DFT results

Crystal	Symmetry	System	Theory	Result
Ni4Fe	Immm, No. 71	under biaxial strain of +3% in the (100) plane	EAM (force field)	strain energy 24.07 meV per atom; avg. in-plane stress (+ = tension) 11.05 GPa
TaLi7O6	R3, No. 146	under biaxial strain of +1.2% in the (0001) plane	r2SCAN meta-GGA	strain energy 1.510 meV per atom; avg. in-plane stress (+ = tension) 2.162 GPa
Pt2CsFr3H4	Amm2, No. 38	under biaxial strain of +3% in the (100) plane	r2SCAN meta-GGA	strain energy 4.547 meV per atom; avg. in-plane stress (+ = tension) 0.811 GPa
ordered Ge0.5Si0.5C	R3m, No. 160	+1.2% shear deformation between [1-100] and [0001]	WC	strain energy 0.572 meV per atom; stress in shear 1.295 GPa
La2Mg3Ba	P4/mmm, No. 123	-4.5% strain along [110], no Poisson relaxation	PET-OMAD-S (machine-learned potential)	strain energy 11.62 meV per atom; σ (uniaxial, tension positive) -2.613 GPa
MgCd3SeTe3	R3m	+2.4% shear strain between [11-20] and [0001]	r2SCAN meta-GGA	strain energy 0.742 meV per atom; stress in shear 0.300 GPa
FeRuTiGe	F-43m, No. 216	uniaxially strained by -1.5% along [001]	PET-OMat-S (machine-learned potential)	strain energy 2.803 meV per atom; σ (uniaxial, tension positive) -4.609 GPa
zinc-blende ZnO	-	+4.5% strain along [001], no Poisson relaxation	TM	strain energy 13.02 meV per atom; σ (uniaxial, tension positive) 7.299 GPa
cubic hafnium(IV) nitride	I-43d, No. 220	uniaxially strained by -3% along [110]	DFT (PBEsol)	strain energy 12.33 meV per atom; σ (uniaxial, tension positive) -13.03 GPa
BaLaS2F	P4/nmm	+1% biaxial strain in the (100) plane	PET-OMat-S (machine-learned potential)	strain energy 1.603 meV per atom; avg. in-plane stress (+ = tension) 0.972 GPa
Ca3Al2Te6	R3	-3% biaxial strain in the (0001) plane, other dimensions held	r2SCAN meta-GGA	strain energy 13.20 meV per atom; avg. in-plane stress (+ = tension) -1.977 GPa
PdSe2	Pbca	-1% uniaxial strain along [100]	DFT (PBEsol)	strain energy 0.111 meV per atom; σ (uniaxial, tension positive) -0.427 GPa